First-principles data

Formula, Space group, System, Theory, Total magnetic moment per atom [Bohr magnetons per atom]
Mn2Ni2N, Cmmm, at 12 GPa, WC, 1.19
ordered Nb₀.₅Ta₀.₅VO₄, "Pm, #6", "(001) biaxial strain, ε = +0.5%", PBE, 0.33
Ni₂PdCo, "I4/mmm, #139", -, LDA, 0.85
AlCo, "C2/m, #12", "+2% biaxial strain parallel to (010), zero out-of-plane strain", PBE, 0.16
AlCoCu₂, "P3̄m1, #164", -, PBEsol, 0.00
FeCoMn₂Ge₂, "P6̄m2, #187", -, PBE, 0.97
GdNaO₂, "I4₁/amd, #141", -, HSEsol, 1.75
MnCrCa₃O₆, "R3̄c, #167", -, r2SCAN, 0.64